Simulation summary

Be1 N1 O2 P1 (Cc) by G0W0@r2SCAN -> theoretical direct QP gap (G₀W₀+SOC) 9.46 eV, theoretical Eg,dir − Eg (G0W0+SOC) 0.22 eV
Al2 Bi1 La1 S6 (Pmn2₁) by r2SCAN -> cell volume per atom 22.7 Å^3/atom
chalcopyrite-type NaPN₂ (100) surface by r2SCAN -> γ_surf 1.76 J/m²
As1 Cd1 Sb1 Zn1 (P2₁/c) by HSE06 -> theoretical direct band gap 0.67 eV